Simulation summary

1. ScCo2RhB [P4/mmm]: r²SCAN quadrupole coupling size (B) 0.088 MHz, highest NQR line (B) 0.044 MHz
2. C35H24Cu2N2O14 [P-1]: r2SCAN+rVV10 quadrupole coupling size (Cu) 98.7 MHz, highest NQR line (Cu) 49.4 MHz
3. MnIrPdAl [I4̄m2, No. 119]: r²SCAN quadrupole coupling size (Pd) 67.7 MHz, highest NQR line (Pd) 20.3 MHz, field gradient Vzz (Al) -0.14 ×10²¹ V/m², field gradient's asymmetry (Al) 0.00, quadrupole coupling size (Al) 0.493 MHz, highest NQR line (Al) 0.148 MHz
4. Li₂Nb₂OsIrGa₂ [P4̄m2, No. 115]: r²SCAN quadrupole coupling size (Ga) 5.62 MHz, highest NQR line (Ga) 3.24 MHz
5. NaMg₂(SeO₃)₂(OH) [Pnma, No. 62]: r²SCAN quadrupole coupling size (H) 0.307 MHz, highest NQR line (H) 0.232 MHz
6. SrCu4P2 [P42/mnm]: r²SCAN quadrupole coupling size (Cu) 7.74 MHz, highest NQR line (Cu) 3.89 MHz, field gradient Vzz (P) -7.25 ×10²¹ V/m², field gradient's asymmetry (P) 0.59
7. Zr₆NiGa₂ [P6̄2m, No. 189]: r²SCAN quadrupole coupling size (Ga) 38.7 MHz, highest NQR line (Ga) 19.4 MHz
8. NiPdAu₂ [P4/mmm, No. 123]: r²SCAN quadrupole coupling size (Pd) 5.64 MHz, highest NQR line (Pd) 1.66 MHz
9. Rb₂Ni(H₂P₂O₇)₂·2H₂O [P1̄, No. 2]: r2SCAN+U quadrupole coupling size (Ni) 2.83 MHz, highest NQR line (Ni) 1.47 MHz
10. SrZnUO₅ [C2/c, No. 15]: r²SCAN quadrupole coupling size (Zn) 11.5 MHz, highest NQR line (Zn) 3.43 MHz, field gradient Vzz (U) -24.3 ×10²¹ V/m², field gradient's asymmetry (U) 0.85
11. ScTiNiSi2 [C2/m]: r²SCAN quadrupole coupling size (Ti) 19.9 MHz, highest NQR line (Ti) 3.85 MHz, field gradient Vzz (Ni) 2.52 ×10²¹ V/m², field gradient's asymmetry (Ni) 0.39, quadrupole coupling size (Ni) 9.88 MHz, highest NQR line (Ni) 5.07 MHz
12. Sr₂NiZn₇ [P4̄m2, No. 115]: r²SCAN quadrupole coupling size (Ni) 1.54 MHz, highest NQR line (Ni) 0.772 MHz
13. SrNiIn₆ [P4/mmm, No. 123]: r²SCAN quadrupole coupling size (Ni) 4.39 MHz, highest NQR line (Ni) 2.20 MHz
14. LaNiAu [P2₁/c, No. 14]: r²SCAN quadrupole coupling size (Ni) 22.6 MHz, highest NQR line (Ni) 11.7 MHz
15. Rb4OI2 [I4/mmm]: r2SCAN+rVV10 quadrupole coupling size (I) 42.9 MHz, highest NQR line (I) 12.9 MHz
16. Mg₂Co₃Ga [P6₃/mmc, No. 194]: r²SCAN quadrupole coupling size (Co) 2.29 MHz, highest NQR line (Co) 0.484 MHz, field gradient Vzz (Ga) -11.2 ×10²¹ V/m², field gradient's asymmetry (Ga) 0.00, quadrupole coupling size (Ga) 46.1 MHz, highest NQR line (Ga) 23.1 MHz
17. Ti₄PdCu [Cmmm, No. 65]: r²SCAN quadrupole coupling size (Cu) 19.8 MHz, highest NQR line (Cu) 9.90 MHz
18. CaAl₂Cl₈ [I4₁/acd, No. 142]: r2SCAN+rVV10 quadrupole coupling size (Al) 3.80 MHz, highest NQR line (Al) 1.09 MHz
19. MgAlTiS₄ [Imma, No. 74]: r²SCAN quadrupole coupling size (Al) 1.24 MHz, highest NQR line (Al) 0.348 MHz, field gradient Vzz (Ti) 7.12 ×10²¹ V/m², field gradient's asymmetry (Ti) 0.63, quadrupole coupling size (Ti) 42.5 MHz, highest NQR line (Ti) 8.73 MHz
20. V₂Ru [I4/mmm, No. 139]: r²SCAN quadrupole coupling size (Ru) 21.4 MHz, highest NQR line (Ru) 6.41 MHz
21. SrLaNi8B2 [P6/mmm]: r²SCAN quadrupole coupling size (La) 61.3 MHz, highest NQR line (La) 13.1 MHz, field gradient Vzz (B) -0.41 ×10²¹ V/m², field gradient's asymmetry (B) 0.00, quadrupole coupling size (B) 0.399 MHz, highest NQR line (B) 0.199 MHz
22. SrMnRuAs₂ [I4̄m2, No. 119]: r²SCAN quadrupole coupling size (Mn) 25.7 MHz, highest NQR line (Mn) 7.21 MHz, field gradient Vzz (Ru) 2.51 ×10²¹ V/m², field gradient's asymmetry (Ru) 0.20, quadrupole coupling size (Ru) 27.9 MHz, highest NQR line (Ru) 8.30 MHz
23. ScMgPd [P6̄2m, No. 189]: r²SCAN quadrupole coupling size (Mg) 1.72 MHz, highest NQR line (Mg) 0.471 MHz
24. Au3InBi [P21/m]: r²SCAN quadrupole coupling size (Bi) 287 MHz, highest NQR line (Bi) 47.3 MHz